Calculated properties

A two-dimensional crystal of InSb$_{2}$Te$_{4}$ (R-3m, No. 166) (layer count 1) was studied in MS-PBEl, where its work function equals 4.51 eV.